Task: estimate the LDA+SOC result for TlLi2PO4 [I-42m] (-1.5% uniaxial strain along [100], other dimensions held).
Answer: ΔE vs. the undeformed cell 0.950 meV/atom and uniaxial stress σ (positive in tension) -1.753 GPa

Task: estimate the r2SCAN+D3(BJ)-ATM result for TiO2-II (+5.4% shear strain between [001] and [100]).
Answer: ΔE vs. the undeformed cell 12.14 meV/atom and shear stress 7.059 GPa

Q: What does WC give for B2NP [R3m] (+4.5% biaxial strain in the (10-10) plane, other dimensions held)?
A: The ΔE vs. the undeformed cell is 58.74 meV/atom and the mean in-plane stress (negative in compression) is 21.30 GPa.

Q: What does PET-MAD-S 1.6 (machine-learned potential) give for Co3FeCa2Si2P2 [C2] (+2.4% biaxial strain in the (001) plane)?
A: The ΔE vs. the undeformed cell is 11.89 meV/atom and the mean in-plane stress (negative in compression) is 5.234 GPa.